First-principles data

- amorphous InGaZnO4, O atom (of a hydroxyl; neighbours Zn at 2.03 Å (which has 4 O), In at 2.19 Å (5 O), Zn at 2.42 Å (5 O); H at 0.977 Å; 0.98 Å from the defect) at interstitial H (charge +1; as a hydroxyl; nearest metals Ga at 2.3 Å, Zn at 2.5 Å, Zn at 2.5 Å, In at 2.6 Å and Zn at 2.7 Å), 1 eV broadening, energy scale calibrated to ZnO's measured peak: r2SCAN with a full core hole (remark: not checked against measurements; a learned potential made the glass) O K-edge XANES peak height (absolute cross section, peak 1 of 2) 1.33 Mb, absolute height of the 2nd of 2 peaks in the oxygen K-edge absorption spectrum 0.92 Mb